We ran RPBE on r²SCAN geometries on Ni on Si's site in TiSi2 (Cmcm) (the lowest of the inequivalent sites) (remark: not checked against measurements) and found that its dissolution energy of Ni with elemental bulk Ni and Si as reference states is -0.62 eV.
We ran r2SCAN on an extra Rh atom in amorphous GeSe2 (charge +1, Fermi level at mid-gap, mean over cells' lowest sites) (remark: not checked against measurements; a learned potential made the glass; the guest binds to a flaw of the glass in some cells) and found that its solution energy relative to bulk Rh is -0.72 eV and its solution energy relative to a free Rh atom is -6.12 eV.
We ran r2SCAN on F_i in Ti2AlN (P63/mmc, No. 194) (most stable position, F coordination: 3 Al + 2 Ti, F precursor: HF, by-product: H2) (remark: not checked against measurements) and found that its solution energy E_sol excluding zero-point energy is 0.15 eV and its zero-point-corrected energy of solution ΔE_sol is 0.08 eV.
We ran RPBE on r²SCAN geometries on Fe_Sc in ScAl (Pm-3m, No. 221) (element-rich limits at μi = μi(pure element) or where a vacancy formation energy reaches zero, other compounds neglected) (remark: not checked against measurements; may not be converged with the cell's size) and found that its dissolution energy of Fe from bulk Fe (Sc-rich) is 1.19 eV and its dissolution energy of Fe from bulk Fe (Al-rich) is 0.32 eV.
We ran r2SCAN on Pt on N's site in Ta2N (P-31m) (the lowest of the inequivalent sites, rich limits set by the pure elements or spontaneous vacancies, ignoring other compounds) (remark: not checked against measurements) and found that its dissolution energy of Pt from bulk Pt (Ta-rich) is 4.23 eV and its dissolution energy of Pt from bulk Pt (N-rich) is 7.31 eV.
We ran optB86b-vdW on r²SCAN geometries on Co on Si's site in Mo3Si (Pm-3n) (remark: not checked against measurements) and found that its dissolution energy of Co with elemental bulk Co and Si as reference states is 1.42 eV.
When an extra Zn atom in amorphous Zr2Al2O7 (charge 0, mean over cells' lowest sites) is calculated with DD-PBE0 on r²SCAN geometries (remark: not checked against measurements; a learned potential made the glass; charge or spin leaves the guest in some cells), the solution energy relative to a free Zn atom is 1.04 eV.
When Ta on Mo's site in MoP (P-6m2) (rich limits set by the pure elements or spontaneous vacancies, ignoring other compounds) is calculated with RPBE on r²SCAN geometries (remark: not checked against measurements), the dissolution energy of Ta from bulk Ta (Mo-rich) is -0.31 eV and the dissolution energy of Ta from bulk Ta (P-rich) is -1.56 eV.
When Au on Ti's site in TiSi (Pnma) (rich limits set by the pure elements or spontaneous vacancies, ignoring other compounds) is calculated with PBEsol on r²SCAN geometries (remark: not checked against measurements), the dissolution energy of Au from bulk Au (Ti-rich) is 3.22 eV and the dissolution energy of Au from bulk Au (Si-rich) is 1.51 eV.
When Ca_Al in RhAl (rhodium aluminide) (Pm-3m, No. 221) is calculated with r2SCAN (remark: not checked against measurements), the dissolution energy of Ca with elemental bulk Ca and Al as reference states is 2.16 eV.
When Ge_N in TaN (tantalum(III) nitride) (P-62m, No. 189) (element-rich limits at μi = μi(pure element) or where a vacancy formation energy reaches zero, other compounds neglected) is calculated with optB86b-vdW on r²SCAN geometries (remark: not checked against measurements; may not be converged with the cell's size), the dissolution energy of Ge from bulk Ge (Ta-rich) is 4.47 eV and the dissolution energy of Ge from bulk Ge (N-rich) is 7.15 eV.
We ran PBEsol on r²SCAN geometries on an Ir atom dissolved interstitially in amorphous Na2Si2O5 (q = +1, EF = Eg/2 above the VBM, average of the lowest-energy sites of all cells) (remark: not checked against measurements; a learned potential made the glass) and found that its solution energy relative to bulk Ir is 3.79 eV and its solution energy relative to a free Ir atom is -4.59 eV.